At the DFT-r2SCAN level, Mg5CdPt4Au2 (I4/mmm) shows a density of states within about 0.4 eV of the Fermi energy of 0.243 states/eV per atom.
According to DFT-PBEsol, Pt2CuZn (Pmmm, #47) has a Poisson's ratio (Hill) of 0.355, a longitudinal wave velocity of the polycrystalline aggregate of 4.389 km/s, a transverse sound velocity vt of the polycrystalline aggregate of 2.080 km/s and a θD^el of 291.9 K.
According to mBJ, Y2ScInN4 (Pmmm, #47) has a calculated minimum direct band gap of 1.706 eV.
According to DFT-PBEsol, W3Mo (P4/nmm, #129) has a V/N of 15.6 Å3/atom.